[HSE06] monoclinic MnZr₂S₄ [Cm, monoclinic]: calculated band gap E_g = 0.0 eV
[r2SCAN] tetragonal CoRhPt₆ [P4/mmm, tetragonal]: formation energy per atom = -0.1 eV per atom
[r2SCAN+rVV10] orthorhombic InBi₅ [Cmmm, orthorhombic]: ρλ figure of merit along the worst transport axis = 14.5 ×10⁻¹⁶ Ω m²
[r2SCAN] cubic MnPd₂As [Fm3̄m, cubic]: nearest-neighbour Mn–Pd distance = 2.71 Å, nearest-neighbour Pd–As distance = 2.71 Å
[r2SCAN+rVV10] cubic K₈SnP₄ [Fd3̄m, cubic]: K 3p orbital occupancy per atom = 6.0, centroid of the occupied K 3p PDOS (E_VBM = 0) = -14.47 eV, Sn 5s orbital occupancy per atom = 1.3, centroid of the occupied Sn 5s PDOS (E_VBM = 0) = -7.23 eV, Sn 5p orbital occupancy per atom = 2.4, P 3p orbital occupancy per atom = 4.5
[r2SCAN] hexagonal Ag₃Bi [P6₃/mmc, hexagonal]: formation energy per atom = 0.1 eV per atom
[r2SCAN+rVV10] monoclinic RbFeSe₂ [C2/c, monoclinic]: single-crystal elastic constant C11 = 33.0 GPa, single-crystal elastic constant C12 = 13.1 GPa, single-crystal elastic constant C13 = 14.0 GPa, single-crystal elastic constant C22 = 31.9 GPa, single-crystal elastic constant C23 = 7.8 GPa, single-crystal elastic constant C33 = 60.1 GPa
[r2SCAN+rVV10] triclinic C₁₁H₁₀N₂O₆ [P1̄, triclinic]: average Bader charge of C = 0.51 e, average Bader charge of H = 0.10 e, average Bader charge of O = -0.95 e, average Bader charge of N = -0.46 e
[r2SCAN] monoclinic SrCaLaBiO₆ [Pc, monoclinic]: electric field gradient V_zz at Bi = -5.57 ×10²¹ V/m², bismuth electric field gradient (EFG) asymmetry parameter = 0.90, Bi quadrupolar coupling constant C_Q (absolute value) = 56.8 MHz, position of the highest-frequency peak in the bismuth NQR spectrum = 8.81 MHz
[r2SCAN+rVV10] monoclinic C₁₃H₆O₄S₅ [Cm, monoclinic]: energy spacing of the two uppermost valence bands = 0.28 eV
[r2SCAN] orthorhombic SrAuIn₄ [Cmcm, orthorhombic]: hyperbolic window width = 0.00 eV, mean imaginary part of the interband dielectric function from 800 to 2500 nm = 57
[r2SCAN] orthorhombic Sc₅Rh₂Ga₅ [Immm, orthorhombic]: Sc 3d orbital occupancy per atom = 1.8, DOS-weighted average of E − E_F over occupied Sc 3d states = -1.74 eV, Rh 4d orbital occupancy per atom = 8.4, DOS-weighted average of E − E_F over occupied Rh 4d states = -2.93 eV, Ga 4s orbital occupancy per atom = 1.2, DOS-weighted average of E − E_F over occupied Ga 4s states = -6.82 eV
[r2SCAN+rVV10] tetragonal Cs₃Ag₂Br₆ [I4/mmm, tetragonal]: ε_2^inter(0.5 eV) = 0.32, ε_2^inter(0.75 eV) = 0.41, ε_2^inter(1 eV) = 0.63, ε_2^inter(1.25 eV) = 1.3, ε_2^inter(1.5 eV) = 0.65, ε_2^inter(2 eV) = 0.90
[r2SCAN] monoclinic Zr₄Co₂In₃Sn₂ [P2/m, monoclinic]: formation energy per atom = -0.4 eV per atom
[r2SCAN] tetragonal LaPd₄Au₂ [I4/mmm, tetragonal]: unscreened plasma energy of the conduction electrons = 3.98 eV, smallest eigenvalue of the unscreened plasma frequency tensor = 3.76 eV, lowest volume plasmon energy E_p = 23.11 eV, quasi-static Q_LSPR (−ε_1/ε_2) at 633 nm = 0.10, solar absorptance α_s (opaque) = 42 %, daylight transmission at 10 nm thickness = 27 %
[r2SCAN] monoclinic Mn₆Ga₃C₂N [C2/m, monoclinic]: mean atomic volume = 12 A^3/atom
[r2SCAN] BaCa2Au9 [R-3m]: ε_2^inter(0.5 eV) = 107, ε_2^inter(0.75 eV) = 66, ε_2^inter(1 eV) = 39, ε_2^inter(1.25 eV) = 27, ε_2^inter(1.5 eV) = 17, ε_2^inter(2 eV) = 7.8
[r2SCAN] Ir3Ga5 [P-4n2]: avg. Bader vol. (Ir) = 19.8 Å³, avg. Bader vol. (Ga) = 12.3 Å³
[r2SCAN] orthorhombic Nb₂RuIr₃ [Cmmm, orthorhombic]: nearest-neighbour Nb–Ir distance = 2.69 Å, nearest-neighbour Nb–Ru distance = 2.69 Å
[r2SCAN+U] triclinic NiRhF₄ [P1̄, triclinic]: formation energy per atom = -1.8 eV per atom
[r2SCAN] Hf2MnCo [P4/mmm]: modulus of rigidity (G) = 79.9 GPa, E = 205 GPa, Poisson's ratio (μ) = 0.28, ρ = 12.5 g cm⁻³, B = 159 GPa, A^U = 0.33
[r2SCAN] LaTiO2N [P21]: energy above the convex hull = 0.0 meV per atom, crystal binding energy relative to isolated atoms = 6.81 eV per atom, ρ = 6.28 g cm⁻³
[r2SCAN] cubic Ti₃SnH [Pm3̄m, cubic]: electric field gradient V_zz at H = 0.01 ×10²¹ V/m²
[r2SCAN] GdPdAl [P-62m]: Al quadrupolar coupling constant C_Q (absolute value) = 3.75 MHz, position of the highest-frequency peak in the aluminum NQR spectrum = 1.10 MHz